First-principles data

With r2SCAN+rVV10, we obtain for La6GeSb2S3 (C2/m) a formation energy from the elements of -1.88 eV per atom. With DFT (r2SCAN), we obtain for Y8Ti (I4/mmm) a formation energy from the elements of 0.14 eV per atom. Calculations on InLiNa2Br4 (Cmcm) with r2SCAN+rVV10 yield a formation energy from the elements of -1.48 eV per atom. As measured, CuCl2·2H2O (Pmna) has a formation enthalpy of -820 kJ/mol for CuCl2(H2O)2 (single crystal). Calculations on eriochalcite (CuCl2·2H2O) with r2SCAN+U+rVV10 yield a formation energy from the elements of -0.98 eV per atom.